1. TiV2C2, (11-20)-oriented film, thickness t ≈ 7 Å (ordered-cell indices): hybrid DFT (HSE06) density of states within about 0.2 eV of the Fermi energy 0.351 states/eV per atom
2. MgYPdAu, (110)-oriented film, approx. thickness 12 Å, Ag instead of the outermost Au: hybrid DFT (HSE06) density of states within about 0.2 eV of the Fermi energy 0.539 states/eV per atom